DFT results

compound; symmetry; method; result
Ca2MgCu2; C2/c, #15; r2SCAN meta-GGA; stiffness matrix element C46 -0.8 GPa
SrAu2Zn2; I4/mmm; r2SCAN meta-GGA; "stiffness matrix element C11 87.0 GPa; stiffness matrix element C12 54.7 GPa; stiffness matrix element C13 68.0 GPa; stiffness matrix element C33 101 GPa; stiffness matrix element C44 22.3 GPa; stiffness matrix element C66 11.0 GPa"
La(CN2)Cl; P2_1/m, #11; r2SCAN meta-GGA; "stiffness matrix element C11 194 GPa; stiffness matrix element C12 71.5 GPa; stiffness matrix element C13 35.7 GPa; stiffness matrix element C22 136 GPa; stiffness matrix element C23 57.4 GPa; stiffness matrix element C33 110 GPa"
MnNiSb4; P2/m, #10; r2SCAN meta-GGA; stiffness matrix element C46 -6.0 GPa
MnFeSn4; I4/mcm, #140; r2SCAN meta-GGA; "stiffness matrix element C11 143 GPa; stiffness matrix element C12 19.7 GPa; stiffness matrix element C13 32.5 GPa; stiffness matrix element C33 168 GPa; stiffness matrix element C44 32.9 GPa; stiffness matrix element C66 54.2 GPa"
Al3AsTe3; Cm, #8; r2SCAN+rVV10; "stiffness matrix element C11 93.9 GPa; stiffness matrix element C12 13.6 GPa; stiffness matrix element C13 23.6 GPa; stiffness matrix element C22 94.2 GPa; stiffness matrix element C23 26.4 GPa; stiffness matrix element C33 79.2 GPa"
V4O7F5; P1, #1; r2SCAN+U; "stiffness matrix element C24 -2.3 GPa; stiffness matrix element C25 5.8 GPa; stiffness matrix element C26 -3.4 GPa; stiffness matrix element C34 -2.1 GPa; stiffness matrix element C35 -2.3 GPa; stiffness matrix element C36 2.7 GPa"
ScOsGe; P-62m, #189; r2SCAN meta-GGA; "stiffness matrix element C11 335 GPa; stiffness matrix element C12 114 GPa; stiffness matrix element C13 137 GPa; stiffness matrix element C33 205 GPa; stiffness matrix element C44 133 GPa"
HfZr12Zn3; P4/mmm, #123; r2SCAN meta-GGA; "stiffness matrix element C11 137 GPa; stiffness matrix element C12 77.2 GPa; stiffness matrix element C13 72.6 GPa; stiffness matrix element C33 139 GPa; stiffness matrix element C44 55.0 GPa; stiffness matrix element C66 64.4 GPa"
chlorobenzoic acid; P-1, #2; r2SCAN+rVV10; "stiffness matrix element C24 6.1 GPa; stiffness matrix element C25 -2.5 GPa; stiffness matrix element C26 -2.9 GPa; stiffness matrix element C34 9.0 GPa; stiffness matrix element C35 -4.1 GPa; stiffness matrix element C36 -7.5 GPa"
HfPtCuAl; F-43m, #216; r2SCAN meta-GGA; "stiffness matrix element C11 201 GPa; stiffness matrix element C12 163 GPa; stiffness matrix element C44 52.2 GPa"
Sr2FeScO5; Cmc2_1, #36; r2SCAN+U; "stiffness matrix element C44 64.5 GPa; stiffness matrix element C55 56.2 GPa; stiffness matrix element C66 73.4 GPa"
TeF4; P212121; r2SCAN+rVV10; "stiffness matrix element C11 30.0 GPa; stiffness matrix element C12 21.4 GPa; stiffness matrix element C13 3.8 GPa; stiffness matrix element C22 40.3 GPa; stiffness matrix element C23 14.5 GPa; stiffness matrix element C33 41.9 GPa"
C13H9NO4; P-1, #2; r2SCAN+rVV10; "stiffness matrix element C11 29.9 GPa; stiffness matrix element C12 12.2 GPa; stiffness matrix element C13 12.1 GPa; stiffness matrix element C22 18.3 GPa; stiffness matrix element C23 6.4 GPa; stiffness matrix element C33 40.5 GPa"
TiTeSe4; C2/m, #12; r2SCAN+rVV10; "stiffness matrix element C44 41.4 GPa; stiffness matrix element C55 27.3 GPa; stiffness matrix element C66 13.4 GPa; stiffness matrix element C15 -12.4 GPa; stiffness matrix element C25 -2.9 GPa; stiffness matrix element C35 -27.4 GPa"
Zr5PdZn4; P4/mmm, #123; r2SCAN meta-GGA; "stiffness matrix element C11 147 GPa; stiffness matrix element C12 104 GPa; stiffness matrix element C13 104 GPa; stiffness matrix element C33 149 GPa; stiffness matrix element C44 60.4 GPa; stiffness matrix element C66 65.7 GPa"